Simulation summary

LDA gives CsAuTe2Se (C2/c) (remark: doubtful: it includes the strain energy of another functional's geometry) an energy relative to the composition-weighted average of CsAuSe3 and CsAuTe3 in their C2/c forms of 10.63 meV atom⁻¹.